[GGA-PBEsol] SrVAs2 (P21/c): formation energy per atom = -0.56 eV atom⁻¹
[GGA-PBE] Ag₂FCl (P4/mmm) (remark: doubtful: it includes the strain energy of another functional's geometry): formation energy per atom = -0.64 eV atom⁻¹